Computed values

* Sr3PtZn2 [Pnma, orthorhombic]: DFT (r2SCAN) ⟨q_Bader⟩(Sr) 1.25 e, ⟨q_Bader⟩(Pt) -1.77 e, ⟨q_Bader⟩(Zn) -0.98 e
* BaIr4S8 [C2/m, monoclinic]: DFT (r2SCAN) ⟨q_Bader⟩(Ba) 1.48 e, ⟨q_Bader⟩(Ir) 0.61 e, ⟨q_Bader⟩(S) -0.49 e